Simulation summary

At the SevenNet-0+D3(BJ) (machine-learned potential) level, S substituting for Se (next to 3 Bi) in MnBi2Se2Te2 (P1) (1 in 8) shows an energy of substitution of 0.0 eV.

According to PET-MAD-S 1.6 (machine-learned potential), the (11-20) face of trigonal CaAlAs (P3m1) (film 4.0 angstroms in thickness) has an E_surf of 0.8 J m⁻².

Experimentally, Si3N4 (phase not stated) has a mean surface energy of 1.8 J/m² (clean powder). At the PET-MAD-S 1.6 (machine-learned potential) level, the (0001) face of β-silicon nitride (film 7.3 angstroms in thickness) shows an E_surf of 3.0 J m⁻².

At the DFT-HSE06 level, a two-dimensional crystal of monoclinic BiSbTe3 (P2/m) (number of layers: 1) shows an ionization energy of 5.4 eV.

At the MACE-MPA-0 (machine-learned potential) level, a neutral Se vacancy (V_{Se}) (site 2 of 2) in tetragonal Sr2SeS (P4/nmm) (32-atom supercell, referenced to the pure elements) shows an E_f of 4.7 eV.

When Yb (Fm-3m) is measured, the work function is 2.59 eV (approximate, photoelectric). According to DFT-r2SCAN, the (001) face of fcc ytterbium (Fm-3m) (film 21.5 angstroms in thickness) has a work function φ of 2.6 eV.

At the DFT-PBEsol level, a neutral Si vacancy in Ge7Si (P3m1) (32-atom cell) shows a mean outward NN displacement Δr around the defect of -0.237 Å and a largest host-atom relaxation distance of 0.588 Å.

At the r2SCAN+rVV10 level, a sheet of Hf3VSe8 (C2/m) (2 layers) (remark: doubtful) shows an electronic density of states near the Fermi level (within about 0.2 eV) of 0.510 states/eV per atom.

At the DFT (LDA) level, the (100) surface of Li2FeNiO4 (I-4m2) (3.9 Å film) shows a net magnetization of 0.4 μ_B/atom.

At the PBE0@PBE level, the (11-20) surface of RbBa2PCl2 (P-6m2) (8.9 Å film) shows a conduction band minimum below the vacuum level of 1.3 eV.

At the DFT-HSE06 level, a neutral F self-interstitial (F_{i}) in cubic ZnZrF6 (zinc hexafluorozirconate) (Fm-3m) (32 atoms/cell) shows a calculated maximum bandgap in the neighbourhood of the Fermi energy of 5.942 eV, a calculated ε(lowest unoccupied) − ε(highest occupied) of 2.407 eV, a net spin magnetic moment per cell of 1 μB and a maximum local spin moment of 0.589 μB.

At the optB86b-vdW level, substitutional O on the N site (O_{N}) (next to 3 Ge) in hexagonal Ge3Si3N8 (P-6) (1 in every 16 substituted) (remark: doubtful: it includes the strain energy of another functional's geometry) shows an energy of substitution of -0.2 eV.

According to MEAM (force field), the (100) surface of Fe2CoNi (I-4m2) (7.0 Å film) has an E_surf of 2.3 J m⁻².

At the DFT-PBE level, the (010) surface of In3AsSb2 (Imm2) (20.3 Å film) shows a conduction band minimum below the vacuum level of 4.5 eV.

At the HSEsol level, substitutional Ba on the Sr site (Ba_{Sr}) in CaC2-type strontium carbide (1 in every 8 substituted) shows a calculated maximum bandgap in the neighbourhood of the Fermi energy of 2.839 eV and a calculated ε(lowest unoccupied) − ε(highest occupied) of 2.839 eV.

According to DFT (LDA), the (11-20) face of rhombohedral PbSnSSe (R3m) (film 8.4 angstroms in thickness) has a conduction band minimum below the vacuum level of 3.9 eV.

According to DFT-PBE, a thin (100)-oriented layer of MnP (manganese phosphide) (thickness ~8 Å, Te replacing the outermost P atoms) has a work function φ of 4.4 eV.

At the PET-OMat-S (machine-learned potential) level, WCrPN (P3m1) shows an atomic volume of 11 Å³/atom.

According to HSE06@PBE, RbLaF4 (R-3m) (remark: doubtful: the result may have an error that comes from the set-up or the analysis) has a calculated smallest valence-to-conduction band gap at the same k-point of 10.91 eV.

According to DFT-PBE, the (11-20) face of trigonal YScInN3 (P3m1) (film 8.4 angstroms in thickness) has a calculated smallest valence-to-conduction band gap at the same k-point of 0.783 eV.

According to DFT-PBEsol, the (11-20) face of hexagonal ZrTiN2 (P-6m2) (film 4.6 angstroms in thickness) has an average nearest-neighbour interatomic distance of 2.010 Å, a separation of the film's two opposite outermost atomic planes of 3.025 Å and a shortest interatomic distance d_min of 1.925 Å.

Experiment gives Li3Sb (α, Na3As type, P63/mmc) an ionisation energy of 3.9 eV (photoemissive threshold). At the optB88-vdW level, the (110) face of β-lithium antimonide (film 13.9 angstroms in thickness) shows an ionization energy of 4.1 eV.

According to DFT-PBE, the (0001) face of alpha-quartz beryllium fluoride (film 7.0 angstroms in thickness) has a conduction band minimum below the vacuum level of 2.0 eV.

According to rSCAN, a neutral Na vacancy (site 3 of 3) in Na5ReO6 (C2/m) (36-atom cell, from the pure elements) (remark: doubtful: it includes the strain energy of another functional's geometry) has an E_f of 4.2 eV.

According to DFT-PBE, a thin (001)-oriented layer of SiO2 (silica) (approximately 9 Å thick) has an ionization energy of 8.1 eV.

According to DFT-PBEsol, the (110) face of tetragonal NiCuAl2 (P4/mmm) (film 4.1 angstroms in thickness) has an E_surf of 1.5 J m⁻².

At the PBE+D3(BJ) level, Ga2AlPAs2 (P3m1) (remark: doubtful: it includes the strain energy of another functional's geometry) shows an E_form of -0.4 eV atom⁻¹.

In the lab, Mg3P2 (Ia-3) shows a band gap of 1.6 eV (approximate value). At the DFT-PBE level, Mg3P2 (Ia-3) shows a calculated maximum bandgap in the neighbourhood of the Fermi energy of 2.030 eV and a calculated ε(lowest unoccupied) − ε(highest occupied) of 2.030 eV.

According to DFT-PBE, the (10-10) face of lonsdaleite (carbon) (P63/mmc) (13.1 Å thick hydrogen-passivated film) has a slab thickness between the outermost non-H nuclei of 11.55 Å and a shortest distance between non-H atoms of 1.533 Å.

At the DFT-PBEsol level, trigonal Ge2Si (P3m1) (+4.5% in-plane biaxial strain, (0001)-oriented (pseudocubic {111})) shows a length of lattice vector a of 4.138 Å and a c of 9.517 Å.

According to DFT (LDA), rhombohedral TiZrCN (R3m) has an electronic density of states near the Fermi level (within about 0.4 eV) of 0.284 states/eV per atom.

At the DFT-PBE level, monoclinic Cr2ReMoO12 (Pm) (remark: doubtful: it includes the strain energy of another functional's geometry) shows an E_form of -1.6 eV atom⁻¹.